Simulation summary

With GGA-PBEsol, we obtain for In2LiRh (space group No. 225) (r2SCAN structure) a mean Fermi velocity of 9.29 ×10⁵ m/s.
Calculations on an O atom (bonded to 3 Zn; 3.08 Å from the defect) at interstitial H (charge -1; as H on metal; nearest metals Zn at 1.6 Å, Zn at 1.8 Å, Zn at 1.9 Å, Zn at 3.3 Å and Zn at 3.4 Å) in non-crystalline Ga-Zn oxide of metal composition Ga:Zn = 1:5 with r²SCAN (remark: not checked against measurements; a learned potential made the glass; usually not the lowest form at this charge; without the cell's charged background, about 0.2 eV higher per unit of positive charge; with the core hole its sign may differ) yield an initial-state O 1s binding-energy shift (relative to its element's mean in the defect-free film) of -0.69 eV and an initial-state O 1s binding-energy shift (relative to the same atom without the defect) of -0.18 eV.
With TASK on r2SCAN geometries, we obtain for Si3Ge:Te (P-4m2, [Te] = 7.5×10²⁰ cm⁻³, 6.25% of Ge sites) (ordered alloy, periodic array of neutral dopants, at the undoped r2SCAN lattice, no spin-orbit coupling) (remark: not checked against measurements) a shift on doping of the lowest level into which the conduction band edge splits of -0.389 eV, a spectral weight of the lowest level into which the conduction band edge splits of 82 %, a shift on doping of the second-lowest level into which the conduction band edge splits of 0.286 eV and a spectral weight of the second-lowest level into which the conduction band edge splits of 14 %.
With r2SCAN+rVV10, we obtain for a freestanding Hf0.5Zr0.5O2 membrane with (111) faces and 5 cation layers, derived from the polar oIII polymorph (Pca2_1) (polar axis c, Hf and Zr in alternate planes, with 1 × (O replaced by 2 F) on each face per 45 Å² cell) (remark: not checked against measurements) a mean bond length of F bound to 1 cation (at the polarization's negative face) of 1.90 Å, a mean Bader charge of F bound to 1 cation (at the polarization's negative face) of -0.68 e, a mean bond length of F bound to 2 cations (at the polarization's negative face) of 2.16 Å, a mean Bader charge of F bound to 2 cations (at the polarization's negative face) of -0.77 e, a mean bond length of O bound to 2 cations (at the polarization's negative face) of 1.98 Å and a mean Bader charge of O bound to 2 cations (at the polarization's negative face) of -1.24 e.
Calculations on an In atom (bonded to 5 O; 3.31 Å from the defect) at an O vacancy (charge 0; the missing O was bonded to 1 In, 1 Ga and 2 Zn; nearest metals Ga at 1.7 Å, Zn at 1.8 Å, Zn at 2.3 Å, In at 2.4 Å and Zn at 3.2 Å) in amorphous InGaZnO4 with r²SCAN (remark: not checked against measurements; a learned potential made the glass; with the core hole its sign may differ) yield an initial-state In 1s binding-energy shift (relative to its element's mean in the defect-free film) of -0.14 eV and an initial-state In 1s binding-energy shift (relative to the same atom without the defect) of -0.10 eV.
Calculations on gaseous Sn(OMe)4 (name: tetramethoxotin) with B2GP-PLYP-D3(BJ)//ωB97X-D3(BJ) (remark: not checked against measurements) yield a vertical ionization energy of 10.29 eV, an adiabatic ionization energy of 9.33 eV, an adiabatic electron affinity of 1.09 eV and an anion vertical detachment energy of 2.48 eV.
Calculations on a Ga atom (bonded to 4 O; 3.52 Å from the defect) at an O vacancy (charge +2; the missing O was bonded to 3 Ga; nearest metals Ga at 2.6 Å, Ga at 2.8 Å, Ga at 2.8 Å, Ga at 3.0 Å and Ga at 3.2 Å) in non-crystalline Ga2O3 with HSE06 on r2SCAN geometries (remark: such values missed their lab check; a learned potential made the glass; the sign means little, as η is near 1) yield a quadrupole coupling C_Q of ⁷¹Ga of 6.4 MHz.
With r2SCAN+SOC + Boltzmann transport with a constant mean free path, we obtain for CaIrSn2 (space group No. 63) (r2SCAN structure, axes a < c < b) (remark: the same calculation in r2SCAN missed its lab check) an ordinary weak-field Hall coefficient at 295 K (negative if electron-like) (field along a) of 0.106 ×10⁻¹⁰ m³/C, an ordinary weak-field Hall coefficient at 295 K (negative if electron-like) (field along b) of 8.01 ×10⁻¹⁰ m³/C, an ordinary weak-field Hall coefficient at 295 K (negative if electron-like) (field along c) of 2.74 ×10⁻¹⁰ m³/C and an ordinary weak-field Hall coefficient at 295 K (negative if electron-like) (averaged over directions) of 3.62 ×10⁻¹⁰ m³/C.
With r2SCAN-D4//ωB97X-D3(BJ), we obtain for gaseous InI3 (name: indium triiodide) (remark: not checked against measurements) a vertical ionization energy of 9.02 eV, an adiabatic ionization energy of 9.08 eV and an adiabatic electron affinity of 2.54 eV.
Calculations on the gas-phase reaction TiCl2(OiPr)2 → TiCl2(OiPr) + OiPr with a collision-limit estimate on ωB97M-V//PBE0-D3(BJ) (remark: not checked against measurements; unsure, as CCSD(T) disagrees) yield a log10 of an upper bound on the high-pressure rate constant in s⁻¹ (200 °C) of -21.7, a log10 of an upper bound on the high-pressure rate constant in s⁻¹ (300 °C) of -14.3 and a log10 of an upper bound on the high-pressure rate constant in s⁻¹ (400 °C) of -9.1.
Calculations on Au_Si in α-quartz O2Si (charge -1, atom: O with 1 Si at 1.60 Å and 1 Au at 1.95 Å, 1.9 Å from the defect) with HSE06 ΔSCF on r2SCAN geometries (remark: such values missed their lab check) yield a core-level O 1s binding-energy shift (relative to the perfect crystal) of -2.46 eV.
With r2SCAN-D4//ωB97X-D3(BJ), we obtain for the product complex of the gas-phase abstraction Rh(acac)3 + OH → Rh(CH3C(O)CHC(CH2)O)(acac)2 + H2O (doublet; acac: acetylacetonate) (remark: not checked against measurements) an enthalpy at 298 K relative to the separated reactants of -137.5 kJ/mol.
With scalar-relativistic LDA, we obtain for a free pair of neutral beryllium and cesium atoms (lowest electronic state found, head-on collision, by centre-of-mass energy) (remark: not checked against measurements) a distance of closest approach (at 1 eV) of 2.312 Å, a distance of closest approach (at 3 eV) of 1.936 Å, a distance of closest approach (at 10 eV) of 1.502 Å, a distance of closest approach (at 30 eV) of 1.192 Å, a distance of closest approach (at 100 eV) of 0.856 Å and a distance of closest approach (at 300 eV) of 0.604 Å.
Calculations on rutile TiO2 with 2 Sc for Ti and 1 Mo for Ti in 8 formula units (lowest arrangement found, stress-free, space group Imm2) with r2SCAN+rVV10 (remark: not checked against measurements) yield a largest displacement of O from its ideal site of 0.16 Å.
With ωB97M-V/SMD//B3LYP-D4, we obtain for the third transition state in the aqueous cleavage of the Si-H bond of SiH(GeH3)F-H (a cluster model of SiGe) by OH⁻ (3 further explicit waters, etchant at 1 mol/L, associative path; at this point: H transfer) an intrinsic atomic orbital charge on the central Si of 1.31 e and an intrinsic atomic orbital charge on the leaving H of -0.39 e.
With ωB97X-D3(BJ), we obtain for gaseous SiHClBr2⁻ (doublet, anion of: dibromochlorosilane) a Cl-Si-H angle of 103 degrees.
With GGA-PBEsol, we obtain for the hcp Ru(0001) / AlAu2-terminated P21/m AuAl(101) junction (listed from the bottom up, matched at 10:2 surface cells, strained by up to 2.7%, each crystal's close-packed rows turned from the last one's by 8°) (remark: the same calculation in r2SCAN missed its lab check; an idealized interface) a work of adhesion (between the lower Ru and the upper AuAl) of 3.40 J/m².
With ωB97X-D3(BJ), we obtain for the gas-phase ligand-exchange reaction InCl3 + Al(CH3)3 → In(CH3)Cl2 + Al(CH3)2Cl a reaction entropy at 298 K and 1 bar of 18.6 J/(mol K) and a zero-point contribution to the reaction enthalpy of 3.3 kJ/mol.
With r2SCAN+rVV10, we obtain for a short-circuited TiN(111)/HfO2(001)/TiN(111) capacitor with a polar Pca2_1 film and Ti-terminated electrodes (8 cation planes thick, rock-salt TiN strained to fit the film, abrupt single-domain model, polarization counted from cubic fluorite, planes counted from the interface that the polarization points away from) (remark: not checked against measurements) a mean cation Bader charge in cation plane 7 of 2.64 e and a mean cation Bader charge in cation plane 8 of 1.89 e.
Calculations on aqueous C5H8NO2⁻ (singlet; ligand, in any protonation state: L-prolinate) with B3LYP-D4/C-PCM with no outer waters yield a highest harmonic wavenumber of 3527 cm-1.
With ωB97M-V/SMD//B3LYP-D4 with no outer waters, we obtain for the [PtCl2(OH)2(H2O)2] species in an aqueous medium (octahedral, singlet) a HOMO energy of -10.293 eV, a LUMO energy (may be a diffuse state) of -1.098 eV, a continuum solvation energy of -132.0 kJ/mol and a dipole moment of 8.32 D.
Calculations on the electron-induced dipolar dissociation of gaseous SiOI into I⁻ and SiO⁺ with PBE0-D3(BJ)//ωB97X-D3(BJ) (remark: not checked against measurements) yield a thermochemical threshold energy at 0 K of 9.25 eV.
Calculations on a free pair of neutral chromium and arsenic atoms (lowest electronic state found, positive if the As end is positive) with scalar-relativistic r2SCAN yield a dipole moment (0.6 Å apart) of -0.83 D, a dipole moment (0.7 Å apart) of -0.30 D, a dipole moment (0.8 Å apart) of 0.52 D, a dipole moment (0.9 Å apart) of 0.83 D, a dipole moment (1 Å apart) of 0.17 D and a dipole moment (1.1 Å apart) of 0.58 D.
Calculations on nickeline (AsNi) (space group No. 194) with RPBE (remark: not checked against measurements; the lattice has imaginary phonons at 295 K in one or more functionals) yield a Fermi surface area summed over both spins of 37.2 Å⁻², a mean Fermi velocity of 6.59 ×10⁵ m/s and a density of states at the Fermi level of 0.614 states/(eV atom).